Calculated properties

* bct silicon (I4/mmm, tetragonal), at p = 6 GPa: GW (G₀W₀@r2SCAN) calculated smallest direct gap 0.854 eV [lab value: Si (Fd-3m) at ambient pressure: smallest direct gap 3.5 eV (approximate value)]
* Ga6AlP5As2 (R3m, rhombohedral), at the lattice parameters of In6AlP5As2: HSE12 calculated smallest direct gap 0.897 eV
* CaLi2SiSTe3 (Cm, monoclinic): evGW@r2SCAN calculated smallest direct gap 2.704 eV
* Ga2AlAsSb2 (Imm2), on the lattice of Ga2AlPSb2: DFT-HSE06 calculated smallest direct gap 1.577 eV